a 5-layer stack of MoS2 in AbA BcB AbA BaB CbC stacking (sites lettered from the bottom, anions in capitals) was studied in DFT-LDA (remark: not checked against measurements), where its valence band maximum relative to the vacuum above equals -5.311 eV and its conduction band minimum relative to the vacuum above equals -4.521 eV.

Within rev-vdW-DF2 with spin-orbit coupling, a 5-layer stack of BN in Ab Bc Ca Bc Ab stacking (sites lettered from the bottom, anions in capitals) (remark: not checked against measurements) is found to have a valence band maximum relative to the vacuum above (at K) of -6.038 eV, a share of the valence band maximum on layer 1 from the bottom of 50 %, a share of the valence band maximum on layer 2 from the bottom of 0.00 %, a share of the valence band maximum on layer 3 from the bottom of 0.00 %, a share of the valence band maximum on layer 4 from the bottom of 0.00 % and a share of the valence band maximum on layer 5 from the bottom of 50 %.

few-layer WSe₂ (N = 3) with an AbA-BcB-CaC stacking pattern (stacking written from the bottom layer up, anion sites capitalized) was studied in optB86b-vdW (remark: not checked against measurements), where its valence band maximum relative to the vacuum above equals -5.147 eV and its conduction band minimum relative to the vacuum above equals -3.953 eV.

a 7-layer stack of H-MoTe2 in AbA BcB CaC AbA BcB CaC AbA stacking (stacking written from the bottom layer up, anion sites capitalized) was studied in optB86b-vdW (remark: not checked against measurements), where its valence band maximum relative to the vacuum above equals -5.030 eV and its conduction band minimum relative to the vacuum above equals -4.368 eV.

5L-WS₂ (AbA BcB CaC AbA BcB) (stacking written from the bottom layer up, anion sites capitalized) was studied in optB86b-vdW (remark: not checked against measurements), where its valence band maximum relative to the vacuum above equals -5.419 eV and its conduction band minimum relative to the vacuum above equals -4.348 eV.